DFT results

Formula	Space group	System	Functional	Reflectance at 589 nm [%]	Refractive index at 589 nm	Im(ñ) at 589 nm	Refractive index at 193 nm	Im(ñ) at 193 nm
Ag3Cu2F7	I4/mmm, no. 139	at 16 GPa	DFT-PBEsol	11.78	0.812	0.631	1.652	0.438